| Formula | Space group | Case | Method | Remark | Result | measured |
|---|---|---|---|---|---|---|
| Nb₇Ir₆ | R3̄m | neutral N interstitial defect, 52 atoms/cell | r²SCAN | - | largest shift of a host atom 0.187 Å | - |
| In3Al2As4Sb | Imm2 | (010) surface, 4.3 Å film | r²SCAN | - | electron affinity 3.5 eV | - |
| Ca2Ga2O5 | Ima2 | Se substituting for O (6-fold site), 1 in 20 | HSE | - | lattice constant c 5.452 Å | - |
| La₂BiO₂ | I4/mmm | Se incorporated on the O sublattice, 1/10 substitution | MS1 | - | density of states within about 0.4 eV of the Fermi level 0.185 states/eV per atom | - |
| Cd₂Hg₂SiGeSe₈ | C2 | - | WC | - | hole mass (harmonic mean over directions) 0.201 m_e; energy of mixing from CdHgGeSe4 and CdHgSiSe4 in the I-4 structure 0.671 meV/atom | - |
| Cu4CoSn2S7 | C2 | - | r²SCAN | not the ground state | volume 20 Å³/atom | - |
| SnGe₃O₈ | P2/m | neutral O-site vacancy (site 4 of 4), vs. pure elements, 48 atoms/cell | GGA-PBEsol | - | formation energy 4.6 eV | - |
| GaAl₂B₃N₆ | Pm | - | HSE | - | lattice constant a 4.984 Å; lattice constant b 2.819 Å; lattice constant c 6.886 Å | - |
| A15 Mo₃Ge | Pm3̄n | - | SevenNet-l3i5 (machine-learned potential) | - | formation energy -0.2 eV/atom | formation enthalpy -21 kJ/mol |
| TaIrCo₄ | F4̄3m | Rh incorporated on the Co sublattice, 1/16 substitution | GGA-PBEsol | - | substitution energy 0.5 eV | - |
| Ga₄AlN₂P₃ | R3m | (112̄0) face, film 5.4 angstroms in thickness | optB88-vdW | - | ionization potential 5.5 eV | - |
| Ruddlesden-Popper Sr₃Fe₂O₆ | - | Cd incorporated on the Fe sublattice, 1/8 substitution | GGA-PBEsol | not the ground state | density of states within about 0.4 eV of the Fermi level 0.370 states/eV per atom; net spin moment of the cell 29.29 μB; largest spin moment on one atom 3.310 μB | - |
| TiMnSb | Pnma | (010) surface, 5.7 Å film | LDA | doubtful | density of states within about 0.2 eV of the Fermi level 0.703 states/eV per atom; spin polarisation near the Fermi level -36.35 %; largest spin moment on one atom 3.957 μB | - |
| AgFeI₄ | I4̄ | - | HSE | not the ground state | largest spin moment on one atom 3.803 μB | - |
| Nb₂W₄Mo₃ | P3̄m1 | neutral Nb antisite on the Mo site (next to 8 W), vs. pure elements, 36 atoms/cell | PET-MAD-S 1.6 (machine-learned potential) | - | formation energy 0.0 eV | - |
| WCoGe | P-62m | (10-10) surface, 5.2 Å film | r²SCAN | - | density of states within about 0.2 eV of the Fermi level 0.518 states/eV per atom; spin polarisation near the Fermi level 45.94 %; largest spin moment on one atom 1.726 μB | - |
| Y₂PtSi₃ | P6/mmm | Hf incorporated on the Y sublattice (next to 12 Si), 1/8 substitution | BEEF-vdW | doubtful | substitution energy 1.3 eV | - |
| stannite-type Cu₂CdGeTe₄ | - | Bi incorporated on the Te sublattice, 1/16 substitution | HSE | doubtful: it includes the strain energy of another functional's geometry | substitution energy 1.5 eV | - |
| PtAgCu₅Al | R3m | (112̄0) face, film 4.2 angstroms in thickness | EAM (force field) | - | surface energy 1.5 J/m2 | - |
| Sr₂BiF₂ | - | (101) surface slab, approximately 8 Å thick, indexed in the ordered unit cell, with H on the outermost F sites | HSE | doubtful: this k-mesh is coarse for a metal | work function 2.1 eV | - |
| CoPSe | P2₁3 | (001) face, film 8.3 angstroms in thickness | r²SCAN+rVV10 | - | ionization potential 5.2 eV | - |
| SrH₁₂O₆Cl₂ | P321 | Te incorporated on the Cl sublattice, 1/4 substitution | GGA-PBEsol | - | net spin moment of the cell 1 μB; largest spin moment on one atom 0.359 μB | - |
| Ca₂Pd₆Sb₃ | P6̄2m | (101̄0) face, film 19.7 angstroms in thickness | r²SCAN | - | work function 3.9 eV | - |
| Fe₂Co₃Pd₃ | P3m1 | (112̄0) face, film 4.0 angstroms in thickness | HSE | - | work function 4.2 eV | - |
| beta-LiPb | Pm3̄m | neutral Li antisite on the Pb site, 32 atoms/cell | PBEsol+SOC | - | density of states within about 0.4 eV of the Fermi level 0.352 states/eV per atom | - |
| GeAs₂ | - | 2D slab | WC | - | ionization potential 5.2 eV | - |
| Sr₂Pt₂Al₃ | C2/m | (001) face, film 12.9 angstroms in thickness | HSE | - | calculated band gap 0.0 eV | - |
| SnSbTe₃ | P1̄ | neutral Sb antisite on the Sn site, 30 atoms/cell | rVV10 | - | density of states within about 0.4 eV of the Fermi level 0.468 states/eV per atom | - |
| Sc2TiVO6 | R3 | - | SCAN | not the ground state; doubtful: it includes the strain energy of another functional's geometry | formation energy -3.5 eV/atom | - |
| Mg₃Y₂Cu | P6₃/mmc | - | GGA-PBEsol | - | density of states within about 0.4 eV of the Fermi level 1.052 states/eV per atom | - |
| HfTa₂Te₆ | C2/m | - | rVV10 | - | density of states within about 0.2 eV of the Fermi level 0.593 states/eV per atom; shear modulus (Hill average) 19.59 GPa; Young's modulus (Hill average) 49.36 GPa; Poisson's ratio (Hill average) 0.260 | - |
| MnSb₄Se₇ | C2/m | As incorporated on the Se sublattice (next to 1 Mn and 3 Sb), 1/21 substitution | HSE | not the ground state | net spin moment of the cell 14 μB; largest spin moment on one atom 4.472 μB | - |